Calculated properties

Crystal  Space group  System  Method  Distance from the Zn atom to its nearest neighbour, Se (charge +2) [Å]  Distance from the Zn atom to its nearest neighbour, S (charge 0) [Å]
Ge<sub>4</sub>Se<sub>3</sub>S  P-1  zinc in an interstitial position, an ordered alloy  HSE06  2.41  2.30